Computed values

- LiCuAs (F-43m): DFT-r2SCAN ρ(300 K) 10.1 μΩ cm
- Al₄CuSc (I4/mmm): DFT-r2SCAN ρ(300 K) 15.2 μΩ cm
- Sc₃PbTe₆ (C2/m): DFT-PBEsol ρ(300 K) 50.4 μΩ cm
- Al₃Cu₂Ac (P6/mmm): DFT-r2SCAN ρ(300 K) 14.7 μΩ cm
- YB2C2 (P4/mbm): DFT-PBEsol ρ(300 K) 14.7 μΩ cm
- V₂CH (P3m1): DFT-PBEsol ρ(300 K) 10.4 μΩ cm
- Nb₅Ta₂Hf (P4/mmm): DFT-r2SCAN ρ(300 K) 44.3 μΩ cm
- Ti₃ScN₄ (Pm3̄m): DFT-PBEsol ρ(300 K) 15.5 μΩ cm
- Dy3NiAl3Ge2 (P-62m): DFT-r2SCAN ρ(300 K) 44.0 μΩ cm
- Hf3RuOs2 (P-3m1): DFT-PBEsol ρ(300 K) 4.3 μΩ cm
- HfTaC2 (R-3m): DFT-r2SCAN ρ(300 K) 16.4 μΩ cm
- SrCu9Au4 (I4/mcm): DFT-r2SCAN ρ(300 K) 8.9 μΩ cm
- Al₉InNi₆Tb₂ (P6/mmm): DFT-r2SCAN ρ(300 K) 13.9 μΩ cm
- Pd₅ScAs (P4/mmm): DFT-r2SCAN ρ(300 K) 17.2 μΩ cm
- TiZrC₂ (R3̄m): DFT-r2SCAN ρ(300 K) 16.3 μΩ cm
- Ir₂ZrY₄ (C2/c): DFT-r2SCAN ρ(300 K) 182.9 μΩ cm